Computed values

Fe₂As in P4/nmm, tetragonal, point defect Ni_Fe (12-fold site), on 1 of 16 sublattice sites / r²SCAN (remark: doubtful: it includes the strain energy of another functional's geometry) / substitution energy: -0.07 eV
Pb4SSe2Te in Pmmm, P substituting for S, 1 in 4 / MACE-MPA-0 (machine-learned potential) / substitution energy: 1.70 eV